First-principles data

At the r²SCAN level, ZrCo₂Si₂(103) surface (I4/mmm) shows an adsorption energy of whole CH4 in r2SCAN of -0.16 eV.